Simulation summary

- CdNaCs2F6 (Fm-3m, No. 225), biaxially strained by +2.4% in the (001) plane: r2SCAN meta-GGA atomic volume 18.3 Å³ per atom
- Cu2Ni3Sn2 (R-3m): r2SCAN meta-GGA atomic volume 13.8 Å³ per atom
- TaMo2Si6 (C222): HSE06 hybrid DFT density of states N(E) averaged over approximately E_F ± 0.2 eV 0.228 states/eV per atom
- Tl2ICl (Pm, No. 6): DFT-LDA atomic volume 32.2 Å³ per atom